## adsorbed SiH₂CH₃ on the silicon-terminated (10-12) surface of TaSi₂ already bearing 3.9 N(CH₃)₂ per square nanometer, 1.53 nm² cell
rev-vdW-DF2 results
remark: the surface itself rearranges
d_min(Si_ads-Si_surf): 2.55 Å
nearest surface Ta distance from adsorbate Si: 2.58 Å
nearest surface Ta distance from adsorbate H: 1.88 Å
d_C–H of the adsorbed species: 1.10 Å
d_C–Si of the adsorbed species: 1.89 Å
maximum Si–H bond distance in the adsorbate: 1.70 Å

## β-Ga₂O₃, Al–Mg complex (AlGa–MgGa), in its lowest form at each charge
HSEsol results
remark: the supercell may bias an open shell's anisotropy; not checked against measurements
strain derivative of the defect formation energy, dE_f/dε, for biaxial tension in the (001) plane, q = +1, EF at the VBM: -20 meV/%
rate of change of formation energy with axial tensile strain, stress applied along [100] only, charge +1, electron chemical potential at the valence band maximum: 2 meV/%

## a-HfSiO₄, reaction Si-O + NH3 → Si-NH2 + H-O of one molecule with one Si-O bond, at one 1.62 Å bond picked as typical, with the attacked Si bonded to 4 O, and the leaving O to 2 Si at an angle of 133° to the bond
rev-vdW-DF2 on r2SCAN+rVV10 geometries results
remark: the same calculation in r2SCAN+rVV10 missed its lab check on reaction energies; a learned potential made the glass; other bonds change too; the search is unsure in glasses with a metal; the search may have missed a lower form
overall reaction energy from the free gas molecule and guest-free glass to the product (negative if downhill): -0.50 eV

## bare monoclinic-phase HfO₂ (001) substrate, surface O atom (bonded to 2 Hf; 0.2 Å below the adsorbate-free surface's top heavy atom) beside intact adsorbed Hf(NMe2)4, coverage 0.95 per nm²
r2SCAN+rVV10 results
remark: the surface is metastable, as it has a lower form; partly dissociated, with a bond stretched by over 18%; includes a rearrangement of the slab
length of the shortest oxygen–hafnium bond: 1.96 Å
longest O-Hf bond distance: 2.02 Å

## dissociation of adsorbed MoO₂Br₂ into adsorbed MoO₂Br and Br on CO-precovered Mo(110) (10.7 CO per nm²), 1.12 nm² cell
harmonic transition-state theory on RPBE//rev-vdW-DF2 results
remark: the saddle has no imaginary mode on a rigid slab; any barrier to entering the layer is left out; may be too fast, as any rise to the separated fragments isn't counted
log10(sr) at 300 °C, with sr the reactive sticking coefficient without blocking by the layer: -32.0

## Cl/Si₀.₅Ge₀.₅(100)-(2×1) with two Cl per dimer, one on each atom, surface Si atom (bonded to Si and 2 Ge, and to C of the adsorbate; 2.0 Å below the adsorbate-free surface's top heavy atom) beside reacted AlEt3 (split into C4H10AlCl (with Cl from the slab, with no bond to the surface) and C2H5 (on Si)), coverage 0.82 per nm²
r2SCAN ΔSCF on r2SCAN+rVV10 geometries results
remark: its lab check passed, but had no case like this; one random arrangement of the alloy; other products may be lower
BE(Si 2p3/2) relative to E_vac of the surface prior to adsorption (single-line experimental calibration): 105.33 eV
binding energy offset of the silicon 2p3/2 photoemission peak from the substrate's own peak: 0.02 eV
Si 2p3/2 BE shift from the substrate line (initial-state part only): -0.19 eV
final-state component of the Si 2p3/2 CLS (referenced to the substrate line): 0.21 eV

## H interstitial in amorphous In-Sn-Zn-O (In:Sn:Zn = 1:1:1)
HSE06 (relaxed in HSE06) + transition-state theory with r2SCAN prefactors results
remark: a learned potential made the glass; the activation energy is too high, to judge by measurements on In-Ga-Zn oxides
standard deviation over samples of the activation energy of the defect's diffusivity at charge +1, 100 to 400 °C: 0.14 eV

## monoclinic ZrO₂, Ge–Nb complex (GeZr–NbZr), charge -2, spin 1/2, about C1 symmetry, nucleus: Zr with 7 O at 2.05 to 2.28 Å, 3.42 Å from the atom with the most spin
r2SCAN on HSE06 geometries results
∫(ρ↑ − ρ↓) dV over the atom's Voronoi cell: 0.011 electrons